Simulation summary

crystal  system  method  core-level Ru 3d5/2 binding energy (from the Fermi level, calibrated to one measured line) [eV]  core-level Ru 3d5/2 binding-energy shift (relative to the substrate's own line) [eV]  initial-state part of the Ru 3d5/2 shift (relative to the substrate's own line) [eV]  final-state (screening) part of the Ru 3d5/2 shift (relative to the substrate's own line) [eV]
O(2×2)/Ru(0001) surface with hcp-site O at 1/4 ML coverage  surface Ru atom (bonded to O and 9 Ru, and to N of the adsorbate; 1.1 Å below the adsorbate-free surface's top heavy atom; one of 2 alike) beside intact adsorbed NH, coverage 0.99 per nm²  r²SCAN ΔSCF on r²SCAN+rVV10 geometries  280.28  0.28  0.33  -0.05